r²SCAN gives La3Ga3Mo2O12 (Ia-3d) a volume of 13.3 Å³ per atom.
r²SCAN gives the (01-11) surface of Dy2O3 (P-3m1) a surface energy of 1.08 J/m².
r²SCAN predicts that Sc2TiAl6 (I41/amd) has a volume of 17.2 Å³ per atom.
r2SCAN+U gives the (010) surface of GaVO4 (Cmcm) (on: anion) an adsorption energy of H on an anion of 0.04 eV.
r²SCAN predicts that a (211)-oriented TaRu4Al3 surface (Im-3m) has a surface energy of 2.87 J/m².
r²SCAN gives Ni6GeSi2 (P-62m) a shear modulus of 76 GPa and a Young's modulus of 202 GPa.
r²SCAN predicts that La2Ir2In (P4/mbm) has a density of 10.83 g/cm³, an energy above competing phases of 77 meV/atom, a cohesive energy of 5.61 eV/atom and a states at Fermi level of 0.45 per eV per atom.
r²SCAN predicts that Al4SiC4 (Pmmn) has an electronic permittivity by r2SCAN of 7.18.
r²SCAN gives ScTi2N2 (Immm) an energy of formation of -1.70 eV per atom.
r²SCAN predicts that AuAlSe2 (C2) has an energy of formation of -0.57 eV per atom.
r²SCAN gives Na2BaCrO5 (I4/mcm) an energy of formation of -2.17 eV per atom.
r²SCAN predicts that Zr7N9 (Immm) has a density of 6.00 g/cm³, an energy above competing phases of 96 meV/atom, a cohesive energy of 6.91 eV/atom and a states at Fermi level of 0.08 per eV per atom.
HSE gives Tl2Si2O7 (C2/m) a calculated least direct gap of 3.18 eV.
r2SCAN+rVV10 gives Y2PtTe2 (Pnma) a shear modulus of 26 GPa and a Young's modulus of 70 GPa.
r²SCAN gives a (0001)-oriented Ti2Os3Ge surface (P-3m1) a surface energy of 2.80 J/m².
GGA-PBEsol predicts that Ta11Ru6Hg2 (P4/nmm) has a density of 15.62 g/cm³, an energy above competing phases of 34 meV/atom and a states at Fermi level of 0.69 per eV per atom.
HSE gives SrCe2O4 (Cc) a calculated least direct gap of 3.37 eV and a calculated band gap with spin-orbit coupling of 3.34 eV.
r2SCAN+U gives La15AgCu16O48 (I4/mmm) a shear modulus of 73 GPa and a Young's modulus of 191 GPa.
HSE gives Pr2CuTaO6 (P21/c) (remark: 4f levels left out) a calculated least direct gap of 2.98 eV and a calculated band gap with spin-orbit coupling of 2.95 eV.
r²SCAN predicts that a (11-23)-oriented PbSn2I6 surface (P-31m) has a surface energy of 0.09 J/m².
r2SCAN+rVV10 gives Mg20Sb13 (R-3m) (element: Sb) a range of the isomer shifts of ¹²¹Sb's sites of 0.59 mm/s and a quadrupole coupling of ¹²¹Sb of 13.54 mm/s.
r²SCAN gives a (01-1)-oriented Ca3Al2Te2O12 surface (P1) a surface energy of 1.32 J/m².
r²SCAN gives ordered BiHf17.5Ti5.5O48 (Cm) a net moment of 0.00 μB per atom.
r²SCAN gives NaBaTeF (P4/nmm) a density of 4.61 g/cm³, an energy above competing phases of 19 meV/atom and a cohesive energy of 4.08 eV/atom.